Computed values

- C38H20N4O2 [P-1, #2]: r²SCAN+rVV10 mean Bader basin volume (C) 9.7 Å³, mean Bader basin volume (H) 6.5 Å³, mean Bader basin volume (O) 13.3 Å³, mean Bader basin volume (N) 22.5 Å³
- Mg2TaWO6 [R3]: r²SCAN+U energy above hull 113 meV/atom, density 7.60 g/cm³
- CsPa(AsO4)2 [P-3m1]: r2SCAN electrons per atom (filled shells, As 4s) 0.5, band centre from the valence band top (filled shells, As 4s) -8.03 eV, electrons per atom (filled shells, As 4p) 1.2, band centre from the valence band top (filled shells, As 4p) -4.31 eV, electrons per atom (filled shells, O 2p) 4.8, band centre from the valence band top (filled shells, O 2p) -2.13 eV
- PbTi4S8 [R-3m]: r2SCAN mean Bader basin volume (Pb) 25.5 Å³, mean Bader basin volume (Ti) 9.0 Å³, mean Bader basin volume (S) 27.6 Å³
- TmPdGe [Imm2, #44]: r2SCAN formation energy -1.1 eV per atom
- SrScAs [I4/mmm, #139]: r²SCAN+rVV10 mean Bader charge (Sr) 1.28 e, mean Bader charge (Sc) 0.84 e, mean Bader charge (As) -2.12 e
- Mg2Sn5 [Pmmn, #59]: r2SCAN plasma frequency 5.67 eV, rms Fermi velocity 8.55 ×10⁵ m/s, resistivity times mean free path 14.0 ×10⁻¹⁶ Ω m², lowest plasma frequency 4.06 eV, highest plasma frequency 6.34 eV, resistivity times mean free path along best axis 11.3 ×10⁻¹⁶ Ω m²
- Na2LiGaP2 [Cmce, #64]: r2SCAN energy above hull 0.0 meV/atom, cohesive energy 2.90 eV/atom, density 2.71 g/cm³